Calculated properties

the RuCl2(CO)* ⟶ RuCl2* + CO* dissociation on the mixed Ru/Si-terminated (110) facet of RuSi (CsCl type) was studied in harmonic transition-state theory on optB88-vdW//rev-vdW-DF2 (remark: the same calculation in rev-vdW-DF2 missed its lab check on barriers), where its log10 of the forward rate coefficient in s⁻¹ at 200 °C equals 2.3, its log10 of the forward rate coefficient in s⁻¹ at 300 °C equals 4.1, its log10 of the forward rate coefficient in s⁻¹ at 400 °C equals 5.4 and its log10(k_rev/s⁻¹) at 300 °C, per site at unit coverages equals 2.3.
Within harmonic transition-state theory on rev-vdW-DF2, the surface reaction SiCl4_ads → SiCl3_ads + Cl_ads on NiSi(010) terminated by both Ni and Si atoms (axis convention b < a < c) (remark: this method missed its lab check on barriers) is found to have a log10 of the forward rate coefficient in s⁻¹ at 200 °C of 7.4, a log10 of the forward rate coefficient in s⁻¹ at 300 °C of 8.2, a log10 of the forward rate coefficient in s⁻¹ at 400 °C of 8.8, a log10(k_rev/s⁻¹) at 300 °C, per site at unit coverages of -2.8 and a log10 of the reaction probability per gas-surface collision at 300 °C of -4.4.
the reaction Rh(cod)(Cp)* → Rh(Cp)* + cod* on Rh(111) (cod: 1,5-cyclooctadiene) was studied in harmonic transition-state theory on rev-vdW-DF2 (remark: this method missed its lab check on barriers; DFT didn't follow the whole path), where its log10 of the forward rate coefficient in s⁻¹ at 200 °C equals -3.2, its log10 of the forward rate coefficient in s⁻¹ at 300 °C equals -0.3, its log10 of the forward rate coefficient in s⁻¹ at 400 °C equals 1.8, its log10(k_rev/s⁻¹) at 300 °C, per site at unit coverages equals -11.4 and its log10 of the reaction probability per gas-surface collision at 300 °C equals -4.7.
the reaction AlCl3* → AlCl2* + Cl* on Al-terminated Al3Ti(110) was studied in harmonic transition-state theory on RPBE//rev-vdW-DF2, where its log10 of the forward rate coefficient in s⁻¹ at 200 °C equals 10.2, its log10 of the forward rate coefficient in s⁻¹ at 300 °C equals 10.7, its log10 of the forward rate coefficient in s⁻¹ at 400 °C equals 11.0, its log10(k_rev/s⁻¹) at 300 °C, per site at unit coverages equals 11.2 and its log10 of the reaction probability per gas-surface collision at 300 °C equals 0.0.
Within harmonic transition-state theory on optB88-vdW//rev-vdW-DF2, the reaction TiCpNCl2* → TiCpCl2* + N* on N/Ti-terminated TiN(100) (remark: the same calculation in rev-vdW-DF2 missed its lab check on barriers; DFT didn't follow the whole path) is found to have a log10 of the forward rate coefficient in s⁻¹ at 200 °C of -10.3, a log10 of the forward rate coefficient in s⁻¹ at 300 °C of -6.5, a log10 of the forward rate coefficient in s⁻¹ at 400 °C of -3.9 and a log10(k_rev/s⁻¹) at 300 °C, per site at unit coverages of 8.9.
the reaction Mo(cyclo[CCHCHCHCH])* → Mo* + cyclo[CCHCHCHCH]* on Mo(111) was studied in harmonic transition-state theory on rev-vdW-DF2 (remark: this method missed its lab check on barriers; the saddle has no imaginary mode on a rigid slab), where its log10 of the forward rate coefficient in s⁻¹ at 200 °C equals 4.9, its log10 of the forward rate coefficient in s⁻¹ at 300 °C equals 6.3, its log10 of the forward rate coefficient in s⁻¹ at 400 °C equals 7.2 and its log10(k_rev/s⁻¹) at 300 °C, per site at unit coverages equals 8.2.
Within harmonic transition-state theory on RPBE//rev-vdW-DF2, the dissociation of Si2Cl6* into SiCl2SiCl3* and Cl* on the Si-terminated TiSi(210) surface (lattice parameters b < c < a) (remark: DFT didn't follow the whole path; the saddle is mainly another motion than the bond's breaking; the reactant is unbound in this method, so this means little) is found to have a log10 of the forward rate coefficient in s⁻¹ at 200 °C of 9.5, a log10 of the forward rate coefficient in s⁻¹ at 300 °C of 10.0 and a log10 of the forward rate coefficient in s⁻¹ at 400 °C of 10.4.
Within harmonic transition-state theory on rev-vdW-DF2, the reaction AlCpI* → AlI* + (Cp)* on Al-terminated Al3Ta(110) (remark: this method missed its lab check on barriers) is found to have a log10 of the forward rate coefficient in s⁻¹ at 200 °C of 5.9, a log10 of the forward rate coefficient in s⁻¹ at 300 °C of 7.1 and a log10 of the forward rate coefficient in s⁻¹ at 400 °C of 7.9.